Computed values

[PET-OMat-S (machine-learned potential)] Mn₃Au₄ (#139), (110)-oriented surface, t_film = 9.3 Å (remark: not the ground state): E_surf = 0.9 J/m²
[LDA] TiPtAu (#107), (110)-oriented surface, t_film = 4.7 Å (remark: doubtful: it includes the strain energy of another functional's geometry): E_surf = 2.0 J/m²
[GAM] ScCuB (#63), (100)-oriented surface, t_film = 3.4 Å (remark: doubtful: it includes the strain energy of another functional's geometry): E_surf = 2.1 J/m²
[r2SCAN] Pt3Ag2 (P-3m1), (10-10) surface, 9.5 Å film: E_surf = 1.7 J/m²
[r2SCAN] Y₂Pd₆B (#166), (0001)-oriented surface, t_film = 18.5 Å: E_surf = 1.4 J/m²
[MACE-MPA-0 (machine-learned potential)] Ge₂C (#141), (110)-oriented surface, t_film = 7.4 Å: E_surf = 1.3 J/m²
[r²SCAN+D3(BJ)-ATM] Nb₅IrRh₄ (#123), (110)-oriented surface, t_film = 6.0 Å (remark: doubtful: it includes the strain energy of another functional's geometry): E_surf = 2.9 J/m²
[HSE06] Ta₈Ru (#139), (100)-oriented surface, t_film = 9.7 Å (remark: doubtful: it includes the strain energy of another functional's geometry): E_surf = 3.1 J/m²
[HSE06] LaPd7As2 (I4/mmm), (100) surface, 6.2 Å film (remark: doubtful: it includes the strain energy of another functional's geometry): E_surf = 1.0 J/m²
[rev-vdW-DF2] rock salt AgF, (001)-oriented surface, t_film = 9.8 Å (remark: doubtful: it includes the strain energy of another functional's geometry): E_surf = 0.4 J/m²
[EAM (force field)] PtPd₄Cu₄ (#139), (110)-oriented surface, t_film = 11.4 Å: E_surf = 1.6 J/m²
[LDA] Bi4S5Se (C2/m), (010) surface, 8.1 Å film (remark: doubtful: it includes the strain energy of another functional's geometry): E_surf = 0.4 J/m²
[HSE06] PtNi₈ (#139), (110)-oriented surface, t_film = 10.6 Å (remark: doubtful: it includes the strain energy of another functional's geometry): E_surf = 1.5 J/m²
[r2SCAN] RuCuAl₃ (#107), (110)-oriented surface, t_film = 8.8 Å: E_surf = 1.4 J/m²
[r²SCAN+SOC] LaAlSi₂ (#164), (11-20)-oriented surface, t_film = 10.4 Å (remark: doubtful: it includes the strain energy of another functional's geometry): E_surf = 1.0 J/m²
[PBEsol] weissbergite (TlSbS₂), (100)-oriented surface, t_film = 8.6 Å: E_surf = 0.2 J/m²
[r2SCAN] BaAsF (#12), (010)-oriented surface, t_film = 6.7 Å: E_surf = 0.3 J/m²
[SevenNet-0 (machine-learned potential)] MgZrNi2 (Amm2), (010) surface, 8.4 Å film: E_surf = 1.6 J/m²
[PBEsol] η-Mn₃N₂, (110)-oriented surface, t_film = 7.9 Å (remark: not the ground state): E_surf = 1.2 J/m²
[r²SCAN+SOC] Ru₃Ga₂Al (#65), (010)-oriented surface, t_film = 19.0 Å: E_surf = 1.9 J/m²
[r2SCAN] SrMg₂Rh (#160), (11-20)-oriented surface, t_film = 9.2 Å: E_surf = 0.8 J/m²
[LDA] Sc2Zr2Ag (I4/mmm), (110) surface, 4.5 Å film (remark: doubtful: it includes the strain energy of another functional's geometry): E_surf = 1.4 J/m²
[PBEsol] LaAg₃Sb₂ (#164), (10-10)-oriented surface, t_film = 8.0 Å: E_surf = 0.9 J/m²
[TM] B₅As₃Sb₂ (#5), (100)-oriented surface, t_film = 11.7 Å (remark: doubtful: it includes the strain energy of another functional's geometry): E_surf = 1.7 J/m²